First-principles data

compound; system; functional; remark; isotropic hyperfine parameter a for ¹¹B [MHz]; axial part b of the boron-11 hyperfine tensor (where A∥ = a + 2b) [MHz]
c-boron nitride; Cr atom occupying a B lattice site, charge 0, spin 3/2, about C2v symmetry, nucleus: B with 4 N at 1.53 to 1.59 Å, 2.55 Å from the atom with the most spin, mean of 4 alike; r2SCAN on HSE06 geometries; in a test radical the isotropic part was over 25% off the all-electron value; 4.61; 1.47